Simulation summary

Q: What does SCAN give for Tl2ReBr6 (No. 12) (remark: not the ground state)?
A: The total magnetic moment per atom is 0.33 μ_B/atom.

Q: What does optB88-vdW give for titanium-site tin (3-fold site) in Ti8C5 (No. 166) (substituted fraction x = 1/16)?
A: The DOS within ~0.4 eV of EF is 0.491 states/eV per atom.

Q: What does HSE06 give for Ba2GaSnAs (010) (No. 11) (4.6 Å thick layer)?
A: The ionisation energy is 3.65 eV.

Task: estimate the HSE06 result for ordered Mg0.2Cd0.8O (001) (No. 87) (6.9 Å thick layer).
Answer: ionisation energy 5.47 eV